| Compound | Space group | Case | Theory | Nearest-neighbor H–Hf distance [Å] | Bond-stretching force constant k between H and its nearest Hf neighbor [eV/Å²] | Distance between H and its 4th closest O neighbour [Å] | k_stretch(H–O) for the 4th nearest O [eV/Å²] |
|---|---|---|---|---|---|---|---|
| monoclinic HfO2 | P21/c | hydrogen interstitial (H_i), in the q = +1 charge state | r2SCAN meta-GGA | 2.34 | 2.7 | 2.48 | -0.6 |